According to r2SCAN, K3NaCr2O8 (P-3m1) has a theoretical least direct gap of 3.32 eV.

According to PBE, a (010)-oriented Ir5Ac2B4 surface (Fmmm) has a surface energy of 1.41 J/m².

According to our DFT code (PBEsol), HfO2: polar orthorhombic HfO2 with 2 Si added, and 2 Hf and 1 O removed, in charge state +2, structure 3b6a3e has an energy from the start of -0.76 eV.

According to r2SCAN, HfB2O5 (P21/c) has a hole self-trapping energy of 0.72 eV and a depth of the self-trapped hole's level of 1.92 eV.

According to RPBE, Hf4NS (P63/mmc) (compare: mixture) has a band gap in RPBE of 0.00 eV.

According to r2SCAN, GaRu2Ge (P4/mmm) has a net moment of 0.00 μB per atom.

According to r2SCAN, a (110)-oriented Sn2Ca6ON surface (Fm-3m) has a surface energy of 1.05 J/m².

According to VASP (PBE-D3), SiO2 with the LAU topology at 270 K and 1 bar (pure Kr) has a barrier through the crystal of 6.04 RT and a log10 of the Henry constant in mmol/(g bar) of 1.41.